Simulation summary

α-cristobalite SiO2(101) with 4.9 Si-CH3 per nm², etch step (*O)3Si(CH3) + HF(g) + HF(g) → (*O)3SiF + CH4(g) + HF(g) (HF replacing CH3, with a second HF as the proton's relay), simulation cell of 1.63 nm²
functional: r2SCAN+rVV10
remark: not checked against measurements
co-adsorption energy of both molecules before reaction (negative if bound): -0.97 eV
reaction energy (from the separated reactants to the separated products): -1.66 eV
reaction energy (from the separated reactants to the adsorbed products, before desorption): -2.08 eV
desorption energy of both gaseous products: 0.42 eV